Formula	Space group	System	Functional	Remark	Calculated band gap [eV]
RbNbSe3	Cmc2_1, orthorhombic	(001) plane strained biaxially by +2%	WC	doubtful: the gap is so narrow that the bands may be crossed or inverted	0.03